When O3RuSb (R3c) (lattice fixed to that of SbCrO3) is calculated with HISS, the density of states N(E) averaged over approximately E_F ± 0.4 eV is 0.263 states/eV per atom.
When AsIr4Sb3Te4 (Cm) is calculated with PBEsol, the density of states N(E) averaged over approximately E_F ± 0.4 eV is 0.090 states/eV per atom, the Voigt–Reuss–Hill shear modulus is 73.47 GPa, the Hill Young's modulus E_H is 186.4 GPa, the max. Γ phonon freq. (computed cell) is 238.9 cm⁻¹, the alloy formation enthalpy from the Pmn21 parent compounds IrAsTe and IrSbTe is 14.36 meV per atom and the Voigt-Reuss-Hill Poisson ratio ν_VRH is 0.268.